DFT results

Compound  Space group  Case  Theory  mid-gap defect formation enthalpy ΔH<sub>f</sub>(V_O) under extreme oxygen-poor growth conditions [eV]
Ba2Sr2HfZr3O12  Pc  O vacancy  the study of a defect (r2SCAN, against HSE06's band edges)  -2.01